Simulation summary

1. TiNiAl2 [Cmcm], (001) surface, 6.2 Å film: r2SCAN+rVV10 mean density of states in a window of roughly ±0.2 eV centred on EF 1.041 states/eV per atom
2. CaAuAs(112̄0) surface [P6̄m2], 6.5 Å film: PBEsol (remark: doubtful: the k-mesh, or the interpolation on it, may be too coarse) mean density of states in a window of roughly ±0.2 eV centred on EF 0.292 states/eV per atom
3. ZrTiSe₄ [C2/m], 2D slab, 1 layer: rev-vdW-DF2 mean density of states in a window of roughly ±0.2 eV centred on EF 0.202 states/eV per atom
4. Zr2FeSi2 [C2/m], (010) surface, 3.9 Å film: PBEsol mean density of states in a window of roughly ±0.2 eV centred on EF 1.035 states/eV per atom